{"compound": "FeNi6Pd", "space_group": "P4/mmm", "method": "r2SCAN + spin-orbit coupling", "magnetic anisotropy constant [MJ/m³]": -0.024, "magnetic anisotropy energy [meV per magnetic atom]": -0.0019}
{"compound": "Mg2IrAu", "space_group": "P4/mmm", "method": "r2SCAN", "quadrupole coupling size (Ir) [MHz]": 74.4, "highest NQR line (Ir) [MHz]": 37.2, "field gradient Vzz (Au) [×10²¹ V/m²]": -24.4, "field gradient's asymmetry (Au)": 0.00, "quadrupole coupling size (Au) [MHz]": 323, "highest NQR line (Au) [MHz]": 162}
{"compound": "Ba2AuTe3", "space_group": "Cmcm", "system": "197Au nuclear gamma resonance (NGR) spectrum", "method": "r2SCAN+rVV10", "quadrupole splitting (Au) [mm/s]": -0.44, "field gradient Vzz (Au) [×10²¹ V/m²]": -3.87, "field gradient's asymmetry (Au)": 0.72}
{"compound": "Cr3PdN", "space_group": "P-4m2", "system": "point defect V(Pd)^0, Pd-rich", "method": "r2SCAN", "unrelaxed formation energy [eV]": 2.35}
{"compound": "ZrNiPt2", "space_group": "I4/mmm", "method": "r2SCAN", "field gradient Vzz (Pt) [×10²¹ V/m²]": 13.1, "field gradient's asymmetry (Pt)": 0.00}
{"compound": "ordered K0.5Na0.5O2", "space_group": "P2/c", "method": "HSE06", "theoretical band gap [eV]": 2.53}
{"compound": "Sc3RhN", "space_group": "Cmcm", "method": "r2SCAN", "magnetic moment [μB/atom]": 0.00}
{"compound": "hexagonal promethium oxide", "method": "r2SCAN", "hole polaron mass [m_e]": 3.4}
{"compound": "BiTeSe3", "space_group": "P21/m", "method": "r2SCAN + spin-orbit coupling", "remark": "The undoped crystal's own electrons and holes change the coefficient by 10 μV/K or more up to 10²¹ per cm³ at 300 K, up to 10²¹ at 600 K and up to 10²¹ at 900 K, and the second set's often at heavier doping and lower temperature too. Those values, of which some even have their sign reversed, hang on the overlap, and on giving electrons and holes the same relaxation time. r2SCAN can close a real gap. HSE06 gives these bands no gap", "undoped Seebeck coefficient with scattering by density of states (300 K) [μV/K]": 12, "undoped Seebeck coefficient with scattering by density of states (600 K) [μV/K]": 13}
{"compound": "Mg2ZnS3", "space_group": "Cc", "system": "point defect Zn(S), site 4a at 0.38 0.08 0.13, in the growth that favours it most", "method": "r2SCAN with HSE06 band edges", "remark": "further charges may be stable", "formation energy with Fermi level at valence band top (charge +4) [eV]": -2.10}
{"compound": "Ca3Ag2Au", "space_group": "Cmmm", "system": "197Au Mössbauer spectrum", "method": "r2SCAN", "quadrupole splitting (Au) [mm/s]": 0.28, "field gradient Vzz (Au) [×10²¹ V/m²]": 2.37, "field gradient's asymmetry (Au)": 0.85}
{"compound": "PtS2/MoO3 van der Waals heterostructure", "method": "r2SCAN+rVV10", "remark": "unreliable, as it has next to no gap", "spacing [Å]": 2.869, "interface dipole [eV]": -0.027}
{"compound": "AgCu(BF4)2", "space_group": "P-3m1", "method": "r2SCAN + spin-orbit coupling", "remark": "The undoped crystal's own electrons and holes change the coefficient by 10 μV/K or more up to 10¹⁹ per cm³ at 600 K and up to 10²⁰ at 900 K, and the second set's often at heavier doping and lower temperature too. Those values, of which some even have their sign reversed, hang on the gap, and on giving electrons and holes the same relaxation time. r2SCAN usually makes a gap too narrow. HSE06 gives these bands a gap of 3.28 eV; The holes are so heavy that they may hop rather than move in bands, which the calculation assumes", "undoped Seebeck coefficient with scattering by density of states (600 K) [μV/K]": -844}
{"compound": "Rb3AgGe4", "space_group": "Pmmn", "method": "r2SCAN shifted to the HSE06 gap", "direct absorption at 589 nm [per μm]": 13}
{"compound": "Nb2IrPd2", "space_group": "Immm", "method": "r2SCAN", "quadrupole coupling size (Ir) [MHz]": 182, "highest NQR line (Ir) [MHz]": 104}
{"compound": "ScPd2Ga deposited on Ga2AsP(001)", "method": "r2SCAN", "interface energy [J/m²]": 0.60}
{"compound": "Sr2O(CN2)", "space_group": "R-3m", "system": "N on O's site, in the growth that favours it most", "method": "r2SCAN with HSE06 band edges", "formation energy with Fermi level in mid gap [eV]": 0.62}
{"compound": "ferroelectric strontium bismuth niobate", "system": "point defect Bi(Nb), in the growth that favours it most", "method": "r2SCAN with HSE06 band edges", "formation energy with Fermi level at valence band top (charge 0) [eV]": 1.06, "formation energy with Fermi level at valence band top (charge -1) [eV]": 3.48, "formation energy with Fermi level at valence band top (charge -2) [eV]": 5.43}
{"compound": "Ba8IrAu2Zn", "space_group": "P2/m", "system": "197Au Mössbauer spectrum", "method": "r2SCAN", "quadrupole splitting (Au) [mm/s]": 0.41, "field gradient Vzz (Au) [×10²¹ V/m²]": 3.83, "field gradient's asymmetry (Au)": 0.22}
{"compound": "VIr2Zn", "space_group": "P4/mmm", "system": "193Ir Mössbauer spectrum", "method": "r2SCAN", "quadrupole splitting (Ir) [mm/s]": 2.77, "field gradient Vzz (Ir) [×10²¹ V/m²]": 18.0, "field gradient's asymmetry (Ir)": 0.00}
{"compound": "Y3C2", "space_group": "P-3m1", "method": "r2SCAN+rVV10", "states at the Fermi level [per eV per atom]": 0.13}
{"compound": "Rb2Au2P2S6", "space_group": "C2/m", "method": "r2SCAN+rVV10", "field gradient Vzz (Au) [×10²¹ V/m²]": -52.3, "field gradient's asymmetry (Au)": 0.06}
{"compound": "Er2Au", "space_group": "Pnma", "system": "197Au nuclear gamma resonance (NGR) spectrum", "method": "r2SCAN", "quadrupole splitting (Au) [mm/s]": -2.16, "field gradient Vzz (Au) [×10²¹ V/m²]": -18.0, "field gradient's asymmetry (Au)": 0.91}
{"compound": "Li3NpCl8", "space_group": "R-3m", "method": "r2SCAN+rVV10", "site moments (Np) [μB]": 2.17}
{"compound": "La4Pd7Au", "space_group": "P-1", "method": "r2SCAN", "field gradient Vzz (Au) [×10²¹ V/m²]": -36.3, "field gradient's asymmetry (Au)": 0.29, "quadrupole coupling size (Au) [MHz]": 481, "highest NQR line (Au) [MHz]": 244}
{"compound": "γ-GaSe", "space_group": "R3m", "method": "r2SCAN + spin-orbit coupling", "undoped Seebeck coefficient (a, 600 K) [μV/K]": -974, "undoped Seebeck coefficient (c, 600 K) [μV/K]": 523}
{"compound": "a-AlO1.09N0.27 on WS2 monolayer", "method": "r2SCAN", "remark": "a learned potential made the glass; this method failed its lab check", "insulator density [g/cm³]": 2.942, "insulator's optical permittivity": 2.980}
{"compound": "film of Ti5Si3(10-10) [P63/mcm] on Bi12GeO20(110) [I23]", "method": "r2SCAN+rVV10 with HSE06 band edges", "remark": "this method failed a lab check: a barrier's change between two metals on one substrate", "electron barrier [eV]": 1.03}
{"compound": "Co5Pt2", "space_group": "C2/m", "method": "r2SCAN + spin-orbit coupling", "orbital moments (spins along [3 0 −1], Pt) [μB]": 0.082, "orbital moments (spins along b, Pt) [μB]": 0.093}
{"compound": "CuMnGaSe3", "space_group": "Cm", "method": "r2SCAN", "rms displacement at 298 K (Ga, a) [Å]": 0.107, "rms displacement at 298 K (Ga, b) [Å]": 0.107, "rms displacement at 298 K (Ga, c) [Å]": 0.111, "rms displacement at 298 K (Se, a) [Å]": 0.105, "rms displacement at 298 K (Se, b) [Å]": 0.109, "rms displacement at 298 K (Se, c) [Å]": 0.108}
{"compound": "BaLaAgTeSe2", "space_group": "Cmcm", "method": "r2SCAN+rVV10 and r2SCAN", "electron polaron mass [m_e]": 1.5}
{"compound": "YFe2B6", "space_group": "Immm", "method": "r2SCAN + spin-orbit coupling", "orbital moments (spins along [0 1 −0.39], Fe) [μB]": 0.022, "orbital moments (spins along a, Fe) [μB]": 0.022}